hexagonal Zr$_{3}$Hf$_{3}$Ge$_{2}$Si (space group #189)
functional: rMS-RPBEl
calculated VBM–CBM gap: 0.0 eV

MgGeAs2O8 (space group C2/m)
functional: LDA
remark: doubtful: it includes the strain energy of another functional's geometry
formation enthalpy: -1.8 eV per atom

cubic Lu$_{3}$GaN (space group #221), same cell size and shape as Sc$_{3}$GaN
functional: HSE06
density of states within about 0.2 eV of the Fermi energy: 0.250 states/eV per atom

trigonal InGa$_{2}$N$_{2}$As (space group #156), at 15 GPa
functional: PET-OMat-S (machine-learned potential)
volume: 15 Å^3/atom

orthorhombic PdB (space group #63)
functional: HSE06
frequency of the lowest Γ-point optical mode (negative values denote imaginary frequencies): 166.5 cm⁻¹

hexagonal Sr$_{2}$Ge$_{3}$Al (space group #187)
functional: MACE-MPA-0 (machine-learned potential)
arithmetic mean of the Voigt and Reuss shear moduli: 16.65 GPa
modulus of elasticity (Hill average): 43.98 GPa
C$_{11}$: 69.54 GPa
C$_{12}$: 50.50 GPa
C$_{13}$: 16.60 GPa
C$_{33}$: 68.04 GPa

PtTe2 (space group P-3m1), -0.8% biaxial strain in the (0001) plane
functional: r²SCAN
cell length a: 4.014 angstrom
theoretical density: 9.549 g cm⁻³
average nearest-neighbor distance ⟨d$_{NN}$⟩: 2.698 angstrom
minimum first-shell distance around Pt: 2.698 angstrom
maximum first-shell bond length around platinum: 2.698 angstrom
out-of-plane strain ε$_{⊥}$ for the (0001) orientation: 1.724 %
experiment: unstrained PtTe2 (CdI2 type (C6), P-3m1): a = 4.01, c = 5.2 Å; unstrained PtTe2 (CdI2 type, P-3m1): density = 9.8 g/cm³ (single crystal, slightly Pt-deficient, trace S, hydrostatic weighing)

monoclinic ordered Mg$_{0.25}$Cd$_{0.25}$Hg$_{0.25}$Zn$_{0.25}$S (space group #6)
functional: MACE-MPA-0 (machine-learned potential)
arithmetic mean of the Voigt and Reuss shear moduli: 19.19 GPa
modulus of elasticity (Hill average): 51.59 GPa
Hill-averaged Poisson ratio: 0.344
speed of sound (longitudinal, polycrystalline): 4.198 km s⁻¹
S-wave velocity of the polycrystalline material: 2.047 km s⁻¹
θ$_{D}$ from elastic constants: 237.2 K